Simulation summary

Ga2MoSi (space group C2) by r2SCAN -> net magnetic moment μ 0.0 μB per atom
Al3ZnO5 (space group P6322) by r2SCAN -> net magnetic moment μ 0.0 μB per atom